Computed values

Compound, System, Method, Remark, Result
O interstitial near the o-HfO₂(100)/a-SiO₂ interface, "amorphous SiO₂ layer, 1.2 Å away from interface 1, bonded to 2 oxygen when the charge is +2, and to 1 hafnium and 1 silicon when it is -2", TASK, one site in one model; includes a wider rearrangement of the stack; the defect moves or rebonds away from this site; its depth differs with its charge; the same calculation in HSE06 missed its lab check, effective U for charge state +1 1.78 eV; effective U for charge state 0 0.22 eV
Ga vacancy point defect near the junction of GaN(0001) and Al₀.₂₅Ga₀.₇₅N lattice-coherent with it in the plane, "distance 4.2 Å into the Al₀.₂₅Ga₀.₇₅N from interface 1, Ga-face GaN(0001) against Al₀.₂₅Ga₀.₇₅N, site coordinated by 4 N", HISS, one site in one model; the defect moves or rebonds away from this site; a broken-symmetry spin state; the same calculation in HSE06 missed its lab check, effective U for charge state +1 1.04 eV
near-interface As_Si in SiO₂/4H-SiC (polar faces), "2.5 Å into the amorphous SiO2 from interface 2, the C face, (000-1), of 4H-SiC against SiO2, at a site bonded to 1 C + 3 O", hybrid DFT (HSE06), one site in one model; its depth differs with its charge; this method missed its lab check, effective U for charge state 0 0.47 eV
vacant O site near the boundary between non-crystalline Y₂O₃ and non-crystalline SiO₂, "3-coordinated site (all Y) in amorphous Y₂O₃, 5.3 Å away from interface 1", TASK, one site in one model; a lower structure may be missing; the same calculation in HSE06 missed its lab check, effective U for charge state +1 0.73 eV